Within r2SCAN, an H on metal at an O vacancy holding one H (charge +1) in amorphous InGaZnO_x (In/Ga/Zn molar ratio 1/4/1) (remark: such values missed their lab check, which had only other elements; a learned potential made the glass; some sites include a lasting rearrangement of the glass) is found to have a ²H nuclear quadrupole coupling constant C_Q (mean absolute value, 24 sites) of 0.073 MHz, a smallest ²H NMR quadrupolar coupling magnitude C_Q in a set of 24 sites of 0.038 MHz, a maximum magnitude of the ²H quadrupolar coupling constant C_Q over 24 sites of 0.110 MHz, a 1σ spread in the magnitude of C_Q(²H) across 24 sites of 0.014 MHz, a ²H quadrupole coupling constant magnitude C_Q averaged over the 6 sites where the ²H bonds to 1 Ga of 0.073 MHz and a ²H quadrupole coupling constant magnitude C_Q averaged over the 10 sites where the ²H bonds to 2 Ga of 0.076 MHz.

A hydroxyl's H at interstitial H (charge -1; with two electrons trapped on metals) in amorphous InGaZnO_x (In/Ga/Zn molar ratio 1/2/1) was studied in LAK on r2SCAN geometries (remark: such values missed their lab check, which had only other elements; a learned potential made the glass; some sites may ionize in a larger cell; most sites include a lasting rearrangement of the glass; most sites are probably less stable than at charge +1), where its mean magnitude of the ²H quadrupolar coupling constant C_Q over the 5 sites whose O is bonded to 2 In and 1 Ga equals 0.246 MHz.

A hydroxyl's H at interstitial H (charge +1) in amorphous In-Zn oxide (In:Zn = 1:2) was studied in r2SCAN (remark: such values missed their lab check, which had only other elements; a learned potential made the glass; some sites aren't minima in HSE06; some sites include a lasting rearrangement of the glass), where its ²H nuclear quadrupole coupling constant C_Q (mean absolute value, 27 sites) equals 0.227 MHz, its smallest ²H NMR quadrupolar coupling magnitude C_Q in a set of 27 sites equals 0.092 MHz, its maximum magnitude of the ²H quadrupolar coupling constant C_Q over 27 sites equals 0.301 MHz, its 1σ spread in the magnitude of C_Q(²H) across 27 sites equals 0.063 MHz, its mean magnitude of the nuclear quadrupole coupling constant C_Q of ²H over the 3 sites whose O is bonded to 2 In equals 0.224 MHz and its mean magnitude of the ²H quadrupolar coupling constant C_Q over the 6 sites whose O is bonded to 2 In and 1 Zn equals 0.220 MHz.

A hydroxyl's H at interstitial H (charge -1; with two electrons trapped on metals) in amorphous InGaZnO_x (In/Ga/Zn molar ratio 1/3/2) was studied in r2SCAN (remark: such values missed their lab check, which had only other elements; a learned potential made the glass; some sites may ionize in a larger cell; some sites include a lasting rearrangement of the glass; most sites are probably less stable than at charge +1), where its mean magnitude of the ²H quadrupolar coupling constant C_Q over the 4 sites whose O is bonded to 1 In and 1 Zn equals 0.255 MHz.